Q: What does r²SCAN give for Ba3Ga2Sn4 [C2/m]?
A: The electrons per atom (filled shells, Ba 5p) is 6.0, the band centre from the Fermi level (filled shells, Ba 5p) is -13.94 eV, the electrons per atom (filled shells, Ga 4s) is 1.3, the band centre from the Fermi level (filled shells, Ga 4s) is -6.22 eV, the electrons per atom (filled shells, Ga 4p) is 2.5 and the band centre from the Fermi level (filled shells, Ga 4p) is -2.60 eV.

Q: What does r²SCAN give for Ta4Al5 [I4/mmm]?
A: The electrons per atom (filled shells, Ta 5d) is 4.2, the band centre from the Fermi level (filled shells, Ta 5d) is -2.50 eV, the electrons per atom (filled shells, Al 3p) is 2.2 and the band centre from the Fermi level (filled shells, Al 3p) is -4.06 eV.

Task: estimate the r2SCAN+rVV10 result for Bi3Rh [Im-3, #204].
Answer: electrons per atom (filled shells, Rh 4d) 8.4, band centre from the Fermi level (filled shells, Rh 4d) -2.51 eV, electrons per atom (filled shells, Bi 6s) 1.8, band centre from the Fermi level (filled shells, Bi 6s) -10.80 eV, electrons per atom (filled shells, Bi 6p) 3.1 and band centre from the Fermi level (filled shells, Bi 6p) -2.66 eV

Q: What does r²SCAN give for Sc4HfP5 [Immm]?
A: The electrons per atom (filled shells, Sc 3d) is 1.8, the electrons per atom (filled shells, Hf 5d) is 3.0, the electrons per atom (filled shells, P 3p) is 4.0 and the band centre from the Fermi level (filled shells, P 3p) is -3.26 eV.

Task: estimate the r2SCAN+rVV10 result for ZrSnO3 [R-3].
Answer: electrons per atom (filled shells, O 2p) 4.9 and band centre from the valence band top (filled shells, O 2p) -3.82 eV

Task: estimate the r²SCAN result for Zn2Au2MgCa [P-3m1, #164].
Answer: electrons per atom (filled shells, Au 5d) 9.8, band centre from the Fermi level (filled shells, Au 5d) -4.93 eV, electrons per atom (filled shells, Zn 3d) 10 and band centre from the Fermi level (filled shells, Zn 3d) -7.55 eV

Task: estimate the r²SCAN result for RhZr2Mg [P4mm, #99].
Answer: electrons per atom (filled shells, Zr 4d) 3.1, band centre from the Fermi level (filled shells, Zr 4d) -1.60 eV, electrons per atom (filled shells, Rh 4d) 8.5 and band centre from the Fermi level (filled shells, Rh 4d) -2.73 eV

Task: estimate the r²SCAN result for Ag5PdMg2 [Pbam, #55].
Answer: electrons per atom (filled shells, Pd 4d) 9.6, band centre from the Fermi level (filled shells, Pd 4d) -2.75 eV, electrons per atom (filled shells, Ag 4d) 9.9 and band centre from the Fermi level (filled shells, Ag 4d) -5.10 eV

Q: What does r²SCAN give for InBa3Cl3F6 [P63/m, #176]?
A: The electrons per atom (filled shells, Ba 5p) is 6.0, the band centre from the valence band top (filled shells, Ba 5p) is -9.90 eV, the electrons per atom (filled shells, In 5s) is 0.5, the band centre from the valence band top (filled shells, In 5s) is -5.44 eV, the electrons per atom (filled shells, In 5p) is 0.6 and the band centre from the valence band top (filled shells, In 5p) is -3.92 eV.

Q: What does r2SCAN+U give for PuBiO4 [I41/amd, #141]?
A: The electrons per atom (filled shells, Bi 6s) is 1.7, the band centre from the Fermi level (filled shells, Bi 6s) is -8.11 eV, the electrons per atom (filled shells, Bi 6p) is 1.2, the band centre from the Fermi level (filled shells, Bi 6p) is -4.42 eV, the electrons per atom (filled shells, Pu 6d) is 1.3 and the band centre from the Fermi level (filled shells, Pu 6d) is -3.92 eV.

Q: What does r²SCAN give for AlScB4 [Cmmm, #65]?
A: The electrons per atom (filled shells, Sc 3d) is 1.8, the band centre from the Fermi level (filled shells, Sc 3d) is -3.53 eV, the electrons per atom (filled shells, Al 3p) is 1.6, the band centre from the Fermi level (filled shells, Al 3p) is -7.41 eV, the electrons per atom (filled shells, B 2p) is 2.7 and the band centre from the Fermi level (filled shells, B 2p) is -5.14 eV.

Task: estimate the r2SCAN+U result for ZnMnSiO5 [P-1].
Answer: electrons per atom (filled shells, Zn 3d) 9.9, band centre from the valence band top (filled shells, Zn 3d) -4.57 eV, electrons per atom (filled shells, Mn 3d) 4.7, band centre from the valence band top (filled shells, Mn 3d) -4.07 eV, electrons per atom (filled shells, Si 3p) 0.9 and band centre from the valence band top (filled shells, Si 3p) -4.72 eV

Q: What does r²SCAN give for Ru3PtGa4 [Pmmm]?
A: The electrons per atom (filled shells, Ga 4p) is 2.0 and the band centre from the Fermi level (filled shells, Ga 4p) is -4.30 eV.

Task: estimate the r²SCAN result for Al2PdLaGe [I4mm, #107].
Answer: electrons per atom (filled shells, Al 3p) 2.0, band centre from the Fermi level (filled shells, Al 3p) -3.40 eV, electrons per atom (filled shells, Ge 4s) 1.3, band centre from the Fermi level (filled shells, Ge 4s) -8.79 eV, electrons per atom (filled shells, Ge 4p) 2.8 and band centre from the Fermi level (filled shells, Ge 4p) -3.03 eV

Task: estimate the r²SCAN result for KV2TeO8 [C2/m].
Answer: electrons per atom (filled shells, K 3p) 6.0, band centre from the Fermi level (filled shells, K 3p) -13.12 eV, electrons per atom (filled shells, V 3d) 2.9, band centre from the Fermi level (filled shells, V 3d) -5.08 eV, electrons per atom (filled shells, Te 5s) 1.0 and band centre from the Fermi level (filled shells, Te 5s) -10.10 eV

Q: What does r2SCAN+U give for V3SnO8 [Cm, #8]?
A: The electrons per atom (filled shells, Sn 5s) is 0.6, the band centre from the valence band top (filled shells, Sn 5s) is -8.55 eV, the electrons per atom (filled shells, Sn 5p) is 0.8, the band centre from the valence band top (filled shells, Sn 5p) is -6.18 eV, the electrons per atom (filled shells, V 3d) is 2.9 and the band centre from the valence band top (filled shells, V 3d) is -3.76 eV.